{"formula": "SrZrGeO5", "sg": "C2/c, #15", "xc": "r2SCAN+rVV10", "ΔEf [eV per atom]": -3.0}
{"formula": "Gd-Ag compound GdAg3", "sg": "Pm-3m, #221", "xc": "r2SCAN", "ΔEf [eV per atom]": 0.0}
{"formula": "Pd2PtSn", "sg": "P4/mmm", "xc": "r2SCAN", "ΔEf [eV per atom]": -0.5}
{"formula": "LiP", "sg": "P21/c", "xc": "r2SCAN", "ΔEf [eV per atom]": -0.6}
{"formula": "rubidium magnesium fluoride (Rb2MgF6)", "sg": "P2/m, #10", "xc": "PBE0", "ΔEf [eV per atom]": -2.5}
{"formula": "elpasolite (dipotassium sodium aluminum hexafluoride)", "xc": "PBE0", "ΔEf [eV per atom]": -3.3}
{"formula": "cotunnite-type barium dibromide", "xc": "r2SCAN", "ΔEf [eV per atom]": -2.5, "observed": "formation enthalpy = -2.616 eV/atom (298 K)"}
{"formula": "BeH2B2O5", "sg": "P1, #1", "xc": "r2SCAN0", "ΔEf [eV per atom]": -2.2}
{"formula": "PaOClF2", "sg": "Pnma", "xc": "r2SCAN+rVV10", "ΔEf [eV per atom]": -3.5}
{"formula": "CsSr2BrCl4", "sg": "I4/mcm, #140", "xc": "r2SCAN+rVV10", "ΔEf [eV per atom]": -2.7}
{"formula": "α-tungsten diphosphide", "xc": "PBE", "ΔEf [eV per atom]": -0.4}
{"formula": "cesium yttrium antimonide (Cs2YSb2)", "sg": "Immm, #71", "xc": "r2SCAN", "ΔEf [eV per atom]": -0.7}